* Hf2PtNiGe2 (P-4m2): DFT (r2SCAN) cell volume per atom 17.8 Å³ per atom